First-principles data

[PBEsol+D3] SnS2, 2D slab: conduction band minimum below the vacuum level = 5.19 eV
[PET-OMAD-S (machine-learned potential)] tetragonal TaNiAl2 (I4/mmm, #139), pressurized to 4.5 GPa (remark: doubtful: it relaxed to a cell whose proportions differ from the given one's by over 8%): V/N = 14.2 Å³/atom
[DFT-LDA] trigonal Pb5HgS3Te3 (P3m1, #156): V/N = 35.8 Å³/atom
[hybrid DFT (HSE06)] triclinic CoZnO2 (P1, #1): net magnetization = 0.00 μB/atom
[DFT (PBEsol)] Cd4Fe4CO (Pmmm), on the lattice of Mn4Fe4CO: mean density of states in a window of roughly ±0.2 eV centred on EF = 0.688 states/eV per atom, spin polarization near the Fermi level = -63.88 %, largest local magnetic moment (spin contribution) = 2.116 μ_B
[PET-OMat-S (machine-learned potential)] tetragonal TaAgAl2 (I4/mmm, #139): C44 = 34.94 GPa, Poisson's ratio (Voigt–Reuss–Hill average) = 0.339, longitudinal acoustic velocity (polycrystalline average) = 4.619 km/s, polycrystalline transverse sound velocity = 2.281 km/s, Debye temperature ΘD from the average sound velocity = 297.6 K
[DFT (r2SCAN)] HfNbCrN3 (P3m1): mean density of states in a window of roughly ±0.2 eV centred on EF = 0.289 states/eV per atom, spin polarization near the Fermi level = -8.76 %, largest local magnetic moment (spin contribution) = 2.522 μ_B
[hybrid DFT (HSE06)] NbMo2ReS8, 2D slab: theoretical band gap = 1.68 eV